DFT results

Calculations on the reaction H(surface) + 1/2 Cl2(g) → Cl(surface) + 1/2 H2(g) on 4H-SiC(000-1), with one H on each top C atom, after replacing 1.0 H per nm² by Cl (0.98 nm² cell) with HSE06//r²SCAN+rVV10 (remark: r2SCAN+rVV10 missed its lab check on metals; on the hexagonally stacked one of this polytype's two terraces) yield an integral reaction energy at this coverage, averaged from zero coverage of -0.04 eV.

With r²SCAN+rVV10, we obtain for the etch step (*CH2)Si(CH3)3 + HF(g) + NH3(g) → *CH3 + NH3(g) + SiF(CH3)3(g) (HF breaking the last Si-C back bond, with NH3 as the proton's relay) on α-cristobalite SiO2(101) with 4.9 single silanols per nm² (1.63 nm² cell) (remark: the saddle covers only part of the step; charges from the smooth valence density) a partial charge (Bader) on the reacting carbon at the transition state of -1.26 e, a partial charge (Bader) on the reacting silicon at the transition state of 2.81 e, a partial charge (Bader) on the reacting fluorine at the transition state of -0.87 e and a partial charge (Bader) on the reacting nitrogen at the transition state of -1.26 e.

Calculations on polar orthorhombic (Pca21) Hf0.5Zr0.5O2 with La on 6.25% of the cation sites and Ta on 6.25% of the cation sites ((001) film at 0% biaxial strain, one quasi-random Hf14Zr14La2Ta2O64 cell, uniform polarization reversal with the polar and spacer layers swapping roles) with r²SCAN+rVV10 yield a mean distance moved by the anions relative to the cations of 0.557 angstrom and an effective anion charge averaged over the switching path of -1.97 e.

With r²SCAN+rVV10, we obtain for the etch step (*Si)SiF3 + Br(g) → *Si• + SiBrF3(g) (Br• breaking the last Si-Si back bond; once the site has reacted with 2 F2) on Si(110), with one F on each top Si atom (1.25 nm² cell) (remark: this method missed its lab check on barriers; a lower path may exist; semilocal DFT tends to lower or remove radicals' barriers) a forward activation barrier starting from the adsorbed reactant of 0.43 eV, a reverse activation barrier relative to the adsorbed products of 3.27 eV and an Ea,overall (largest rise from any state to a later one, incl. desorption) of 0.43 eV.

Calculations on polar orthorhombic (Pca21) ZrO2 with Ga on 6.25% of the cation sites and compensating vacancies on 1.56% of the O sites (clamped to the polar phase's (111) plane at +2% biaxial strain, in its own lowest orientation, one quasi-random Zr30Ga2O63 cell) with PBEsol (remark: not checked against measurements) yield an energy difference from the polar Pca2_1 film, E − E_film(Pca2_1) of 0.0 meV per formula unit.

Calculations on a slab model of the orthorhombic Pca21 Hf₀.₅Zr₀.₅O₂ (101) surface (free-standing, 8 cation layers) (polar c axis, alternating Hf/Zr planes, 1 × (O → 2 Cl) per 37 Å² surface cell on each side) with one-shot HSE06 on r²SCAN+rVV10 orbitals and geometries (remark: not checked against measurements; includes the effect of the field from its faces' net charge; the bare film is only metastable; it may have no barrier to the lower form; only metastable) yield a reaction energy relative to the bare film per O replaced by 2 Cl, consuming HCl and releasing H₂O (negative if favorable) of -2.579 eV.

With PBEsol on HSE06 geometries, we obtain for an In–Lu defect pair (In_Hf–Lu_Hf) in monoclinic HfO₂ [P2₁/c, monoclinic] (charge -1, spin 1/2, about C1 symmetry, nucleus: O with 2 Hf at 2.00 to 2.09 Å and 1 Lu at 2.15 Å, 2.83 Å from the atom with the most spin) (remark: this charge is never the stable one) an isotropic hyperfine interaction with the oxygen-17 nucleus of -4.60 MHz, an anisotropic part b of the ¹⁷O hyperfine interaction (A∥ = a_iso + 2b) of -7.31 MHz, a ¹⁷O CQ of 1.13 MHz and a ∫(ρ↑ − ρ↓) dV over the atom's Voronoi cell of 0.046 electrons.

With HSE06 ΔSCF on r²SCAN+rVV10 geometries, we obtain for a Cl atom (in Cl2HSi; bonded to Si, and to La of the surface; one of 2 alike) of reacted SiHCl3 (split into Cl2HSi (on La and O) and Cl (on La)) on adsorbate-free hexagonal La₂O₃(0001) (surface concentration Γ = 0.83 nm⁻²) (remark: not checked against measurements; other products may be lower; a little less sure, as it converged slowly) a Cl 2p3/2 binding energy shift relative to Cl bonded to Si in gas-phase SiHCl₃ of -1.83 eV.

Calculations on an O atom (bonded to 1 In, 1 Ga and 1 Zn; 2.77 Å from the defect) at interstitial H (charge -1; as a hydroxyl; nearest metals In at 2.7 Å, Zn at 2.7 Å, Zn at 2.7 Å, Ga at 2.9 Å and Zn at 3.0 Å) in amorphous indium gallium zinc oxide with an atomic ratio of In:Ga:Zn = 2:1:2 with r2SCAN (remark: not checked against measurements; a learned potential made the glass; metals trap two of the electrons, and in HSE06 such forms are almost never as stable as charge +1; includes a lasting rearrangement of the glass; without the cell's charged background, about 0.2 eV higher per unit of positive charge; with the core hole its sign may differ) yield an initial-state O 1s core-level shift (CLS) from the mean O binding energy in the defect-free film of -0.72 eV and an O 1s BE shift (initial state only, same atom, defective minus pristine) of -0.30 eV.

Calculations on Hf diffusing by the vacancy mechanism in cubic RuAl [Pm3̄m, cubic] (replacing aluminum, with an aluminum-site vacancy as its partner) with PBEsol on r²SCAN geometries (remark: not checked against measurements; a structure wasn't relaxed in its final electronic state; activation energies built on it missed their lab check) yield a migration energy for three-dimensional diffusion of 3.43 eV and a highest saddle-point energy for solute jumps, relative to the most stable solute–vacancy pair of 3.43 eV.

Calculations on an isolated Ru adatom at the B-type step (triangular microfacet) on Re(0001) with transition-state theory on RPBE with r²SCAN+rVV10's prefactor (remark: the same calculation in r2SCAN+rVV10 missed its lab check on barriers) yield a terrace hopping rate per path at 25 °C of 61000 s⁻¹, a terrace hopping rate per path at 100 °C of 2.3e+06 s⁻¹, a terrace hopping rate per path at 250 °C of 1.4e+08 s⁻¹ and a terrace hopping rate per path at 400 °C of 1.4e+09 s⁻¹.

Calculations on a free-standing (001) film of 6 cation layers cut from antipolar orthorhombic (Pbca) ZrO2 (indexed on a 10.1 × 5.3 × 5.1 Å cell, with 2 × (O replaced by 2 F) on each face per 53 Å² cell) with r²SCAN+rVV10 (remark: not checked against measurements) yield a mean bond distance from surface O to its 3 nearest-neighbor cations of 2.11 angstrom, a mean net Bader charge of surface O coordinated to 3 metal atoms of -1.32 e, a mean bond distance from surface O to its 4 nearest-neighbor cations of 2.21 angstrom and a mean net Bader charge of surface O coordinated to 4 metal atoms of -1.35 e.